Computed values

According to optB88-vdW, an ultrathin sheet of Sb2S3 (antimony trisulfide) in R-3m, no. 166 (1 ML) has a cleavage energy of 0.4 J/m².
At the PBE+D3(BJ) level, a sheet of TaAsBr in R3m (1 layer) shows a cleavage energy of 0.6 J/m².
According to PBE+D3(BJ), a sheet of Bi4S3Te3 in C2/m (1 layer) has a cleavage energy of 0.4 J/m².
According to PBE+D3(BJ), an ultrathin sheet of HgPBr in Cm, no. 8 (layer count 2) has a cleavage energy of 0.4 J/m².
According to DFT-LDA, an ultrathin sheet of PbHgSe2 in R3m, no. 160 (layer count 3) has a cleavage energy of 0.2 J/m².
According to r2SCAN+D3(BJ), an ultrathin sheet of 1T-titanium diselenide in P-3m1, no. 164 (1 ML) has a cleavage energy of 0.4 J/m².
According to MACE-MPA-0+D3(BJ) (machine-learned potential), a sheet of ZrMo2O8 in P-3m1 (1 layer) has a cleavage energy of 0.5 J/m².
According to rev-vdW-DF2, an ultrathin sheet of PbSnS2 in P2_1/m, no. 11 (layer count 3) has a cleavage energy of 0.5 J/m².
At the PBE+D3(BJ) level, an ultrathin sheet of CdCl2 (cadmium chloride) in R-3m, no. 166 (layer count 2) shows a cleavage energy of 0.2 J/m².
According to PBE+D3(BJ), a sheet of BiSbS3 in Pnma (1 layer) has a cleavage energy of 0.6 J/m².
According to PBE+D3(BJ), an ultrathin sheet of HfNbS4 in P2/m, no. 10 (layer count 2) has a cleavage energy of 0.5 J/m².
According to DFT-LDA, an ultrathin sheet of BiSbTe3 in R-3m, no. 166 (1 ML) has a cleavage energy of 0.4 J/m².
At the SevenNet-l3i5+D3(BJ) (machine-learned potential) level, an ultrathin sheet of Sb4SeSTe4 in Pm, no. 6 (layer count 2) shows a cleavage energy of 0.4 J/m².
According to PBE+D3(BJ), an ultrathin sheet of Sn2S3Se in C2/m, no. 12 (1 ML) has a cleavage energy of 0.3 J/m².
According to PBE+D3(BJ), an ultrathin sheet of NbW2S6 in Cm, no. 8 (1 ML) has a cleavage energy of 0.6 J/m².
According to PBE+D3(BJ), an ultrathin sheet of 4H-tin disulfide (1 ML) has a cleavage energy of 0.3 J/m².
According to DFT-LDA, a sheet of vulcanite CuTe in Pmmn (4 layers) has a cleavage energy of 0.2 J/m².
According to PBE+D3, an ultrathin sheet of GaS (gallium(II) sulfide) in R3m, no. 160 (layer count 4) has a cleavage energy of 0.3 J/m².
At the PBE+D3(BJ) level, a sheet of Sb4S3Te3 in Cm (1 layer) shows a cleavage energy of 0.4 J/m².
According to PBE+D3(BJ), an ultrathin sheet of CdCl2-type nickel chloride (1 ML) has a cleavage energy of 0.2 J/m².
At the r2SCAN+D3(BJ) level, an ultrathin sheet of AlSe (aluminum monoselenide) in C2/m, no. 12 (layer count 3) shows a cleavage energy of 0.2 J/m².
At the PET-MAD-S 1.6+D3(BJ) (machine-learned potential) level, an ultrathin sheet of InS (indium monosulfide) in P6_3/mmc, no. 194 (layer count 2) shows a cleavage energy of 0.3 J/m².
According to PBE+D3(BJ), a sheet of Sb2SeTe2 in Pm (3 layers) has a cleavage energy of 0.4 J/m².
According to PBE+D3(BJ), an ultrathin sheet of TiSSe in P3m1, no. 156 (layer count 2) has a cleavage energy of 0.6 J/m².